Crystal	Space group	Method	Result
CaYPt2Ga4	Amm2	r2SCAN	shear modulus G 46.3 GPa; Young's modulus E 120 GPa; Poisson's ratio (μ) 0.29; mass density 8.92 g/cm3; inverse volume compressibility 92.3 GPa; elastic anisotropy (universal index) 0.85
EuLu2Po4	P2/m	r²SCAN+rVV10	saturation magnetic polarisation J_s 0.32 T; spin polarisation P(E_F) 98 %
LaMg11	I41/amd	r2SCAN	intraband plasma frequency 3.01 eV; √⟨v_F²⟩ 4.96 ×10⁵ m/s; product of resistivity and mean free path 28.8 ×10⁻¹⁶ Ω m²; smallest principal plasma frequency 2.94 eV; largest principal plasma frequency 3.14 eV; product of bulk resistivity and mean free path (ρ_0λ) along the optimal axis 27.0 ×10⁻¹⁶ Ω m²
OsInLi4O6	C2	r2SCAN	magnetic moment 0.0 μB/atom
CaSr4Ge3	I4/mcm	r2SCAN	g(E_F) 0.10 per eV per atom
Ag2NaPSe4	I-42m	r²SCAN+rVV10	heat of formation -0.4 eV per atom
Pd6Cu2Sn	C2/m	r2SCAN	V_zz(Cu) -1.37 ×10²¹ V/m²; electric field gradient asymmetry η at the copper nucleus 0.40; Cu quadrupolar coupling constant C_Q (absolute value) 7.30 MHz; highest nuclear quadrupole resonance frequency of copper 3.75 MHz; V_zz(Sn) -8.04 ×10²¹ V/m²; electric field gradient asymmetry η at the tin nucleus 0.20
Ca3Rh4Si4	I-43m	r2SCAN	V_zz(Si) -4.81 ×10²¹ V/m²; electric field gradient asymmetry η at the silicon nucleus 0.00